First-principles data

r2SCAN run on interstitial In in organosilicate glass (SiCOH), CH3/Si = 1/3, charge +2, Fermi level at mid-gap, mean over cells' lowest sites (remark: not checked against measurements; the glass is a bond-switching model) finished: solution energy with bulk indium as the reference state = 4.32 eV, solution energy relative to an isolated In atom = 1.92 eV
r2SCAN run on WN (tungsten mononitride) [Pm-3m], Zn dopant on a N site (Zn_N) (remark: not checked against measurements) finished: heat of solution of zinc (references: bulk Zn, N2) = 3.37 eV
r²SCAN on r²SCAN+rVV10 geometries run on a-SiCN:H (21 at.% H, Si46N32C26H28), one H2 molecule, at one cell's lowest site, centred 2.34 Å from the nearest atom of the undisturbed glass, closest contact H to H 2.17 Å (remark: not checked against measurements; the glass is a bond-switching model; for the intact gas, which may also react with the glass) finished: E_sol (vs. free gas, < 0 if bound) = 0.01 eV
r2SCAN run on Mo (molybdenum) [Im-3m], F interstitial (F_i), most stable site, F next to 4 Mo, F taken from F2 gas (remark: not checked against measurements) finished: solution energy E_sol excluding zero-point energy = 1.43 eV, dissolution energy including zero-point vibrational energy = 1.49 eV
rev-vdW-DF2 on r²SCAN+rVV10 geometries run on amorphous Si:H at 10 at.% H concentration (cell composition H12Si108), one Ne atom, at one cell's lowest site, centred 2.27 Å from the nearest atom of the undisturbed glass, closest contact Ne to H 2.35 Å (remark: not checked against measurements; a learned potential made the glass) finished: E_sol (vs. free gas, < 0 if bound) = 0.02 eV
RPBE on rescaled r²SCAN geometries run on Pt (platinum) [Fm-3m], C interstitial (C_i), most stable site, C next to 4 Pt, C taken from CH4 with release of H2 (remark: the same calculation in r2SCAN missed its lab check on heats of solution; run without spin, though r2SCAN would give the crystal moments) finished: solution energy E_sol excluding zero-point energy = 2.95 eV, solution energy including r2SCAN zero-point energy = 2.43 eV
RPBE on r²SCAN geometries run on RuAl (ruthenium monoaluminide) [Pm-3m], Mn dopant on an Al site (Mn_Al) (remark: not checked against measurements) finished: solution energy of Mn relative to bulk Mn and bulk Al = 0.90 eV
PBEsol on r²SCAN geometries run on extra Mg atom in phosphosilicate glass with one P to eight Si, charge +1, Fermi level at mid-gap, mean over cells' lowest sites (remark: not checked against measurements; the glass is a bond-switching model; an electronic state is unsure) finished: solution energy with bulk magnesium as the reference state = -0.13 eV, solution energy relative to an isolated Mg atom = -1.85 eV
r2SCAN run on Y interstitial in a-Si3N4, charge +1, Fermi level at mid-gap, mean over cells' lowest sites (remark: not checked against measurements; a learned potential made the glass; the guest binds to a flaw of the glass in some cells; the glass settled further in some cells) finished: solution energy with bulk yttrium as the reference state = -1.76 eV, solution energy relative to an isolated Y atom = -5.87 eV
PBEsol on rescaled r²SCAN geometries run on TiSi2 [Fddd], interstitial B, most stable site, B next to 4 Si and 2 Ti, B taken from B2H6 with release of H2 (remark: not checked against measurements) finished: solution energy E_sol excluding zero-point energy = 0.67 eV, solution energy including r2SCAN zero-point energy = 0.34 eV
r2SCAN run on Au interstitial in a-Ru50Ta50, relaxed from the largest voids, mean over sites (remark: not checked against measurements; a learned potential made the glass) finished: solution energy with bulk gold as the reference state = 0.57 eV, formation energy of the saddle-point configuration of the lowest-barrier hop, with μ_Au = E(bulk Au) = 2.01 eV
r2SCAN run on Ta2N [P-31m], interstitial Co (remark: not checked against measurements) finished: impurity formation energy of Co with μ_Co = E_bulk(Co) = 3.75 eV
PBE0-D3(BJ) on r²SCAN+rVV10 geometries run on Si36F8O68 model of FSG (SiOF) containing 7 atom % F, one triplet O2 molecule, at one cell's lowest site, centred 3 Å from the nearest atom of the undisturbed glass, closest contact O to O 3.08 Å (remark: not checked against measurements; the glass is a bond-switching model; the search can miss sites where the gas takes an electron or reacts) finished: E_sol (vs. free gas, < 0 if bound) = -0.19 eV
RPBE on r²SCAN geometries run on TiAlN2 [I4_1/amd], Ru dopant on a Ti site (Ru_Ti), an ordered alloy (remark: not checked against measurements) finished: solution energy of Ru relative to bulk Ru and bulk Ti = 3.99 eV
r²SCAN on r²SCAN+rVV10 geometries run on hydrogenated amorphous silicon nitride (SiN:H) with 20% H (modelled as Si44N62H26), one CO2 molecule, at one cell's lowest site, centred 2.11 Å from the nearest atom of the undisturbed glass, closest contact O to H 2.07 Å (remark: not checked against measurements; the glass is a bond-switching model; for the intact gas, which may also react with the glass) finished: E_sol (vs. free gas, < 0 if bound) = 0.17 eV
r2SCAN run on CuAl2 (copper dialuminide) [I4/mcm], Zn dopant on an Al site (Zn_Al), rich limits set by the pure elements or spontaneous vacancies, ignoring other compounds (remark: not checked against measurements) finished: solution energy of Zn under Cu-rich conditions, relative to bulk Zn = 0.12 eV, solution energy of Zn under Al-rich conditions, relative to bulk Zn = 0.37 eV
optB86b-vdW on r²SCAN geometries run on W2N (ditungsten nitride) [I4_1/amd], Ti interstitial (Ti_i) (remark: not checked against measurements; the host's order may not be its lowest; a lower, disordered structure isn't counted; it pushes an atom of W off its site) finished: impurity formation energy of Ti with μ_Ti = E_bulk(Ti) = 5.00 eV
rev-vdW-DF2 on r²SCAN+rVV10 geometries run on sp²-bonded amorphous BN, one H2 molecule, at one cell's lowest site, centred 2.99 Å from the nearest atom of the undisturbed glass, closest contact H to B 2.95 Å (remark: not checked against measurements; the glass is a bond-switching model; for the intact gas, which may also react with the glass) finished: E_sol (vs. free gas, < 0 if bound) = -0.21 eV
RPBE on r²SCAN geometries run on ZrN (zirconium mononitride) [Fm-3m], Mo dopant on a Zr site (Mo_Zr) (remark: not checked against measurements) finished: solution energy of Mo relative to bulk Mo and bulk Zr = 3.06 eV
r2SCAN run on interstitial Rh atom in fluorinated silicate glass (SiOF) containing 7% F, charge -1, Fermi level at mid-gap, mean over cells' lowest sites (remark: not checked against measurements; the glass is a bond-switching model) finished: solution energy with bulk rhodium as the reference state = 5.62 eV, solution energy relative to an isolated Rh atom = 0.22 eV
PBEsol on rescaled r²SCAN geometries run on Ir (iridium) [Fm-3m], vacancy-trapped chlorine, Cl next to 9 Ir, including the vacancy's formation, Cl taken from HCl with release of H2 (remark: not checked against measurements) finished: solution energy E_sol excluding zero-point energy = 5.05 eV, solution energy including r2SCAN zero-point energy = 5.04 eV
optB86b-vdW on r²SCAN geometries run on NiSi (nickel monosilicide) [Pnma], Pd dopant on a Si site (Pd_Si) (remark: not checked against measurements; may not be converged with the cell's size) finished: solution energy of Pd relative to bulk Pd and bulk Si = 1.12 eV
rev-vdW-DF2 on r²SCAN+rVV10 geometries run on amorphous SiO2 of ordinary density, built by bond switching, one CH4 molecule, at one cell's lowest site, centred 2.83 Å from the nearest atom of the undisturbed glass, closest contact H to O 2.39 Å (remark: not checked against measurements; the glass is a bond-switching model) finished: E_sol (vs. free gas, < 0 if bound) = -0.14 eV
RPBE on r²SCAN geometries run on TaSi2 (tantalum disilicide) [P6_222], Pt interstitial (Pt_i) (remark: not checked against measurements) finished: impurity formation energy of Pt with μ_Pt = E_bulk(Pt) = 2.53 eV